Q: What does HSE06 give for AgAuAl<sub>2</sub>STe<sub>3</sub> [P1, no. 1] (remark: doubtful: it includes the strain energy of another functional's geometry)?
A: The mixing energy relative to Ag<sub>2</sub>Al<sub>2</sub>STe<sub>3</sub> and Au<sub>2</sub>Al<sub>2</sub>STe<sub>3</sub> in the P1 structure is -0.486 meV per atom.

Q: What does HSE12 give for AgAu<sub>3</sub>Al<sub>4</sub>S<sub>2</sub>Te<sub>6</sub> [P1, no. 1] (remark: doubtful: it includes the strain energy of another functional's geometry)?
A: The mixing energy relative to Ag<sub>2</sub>Al<sub>2</sub>STe<sub>3</sub> and Au<sub>2</sub>Al<sub>2</sub>STe<sub>3</sub> in the P1 structure is -3.585 meV per atom.